ZnInPTe [R3m] | N12 (remark: doubtful) | static dielectric constant: 12.7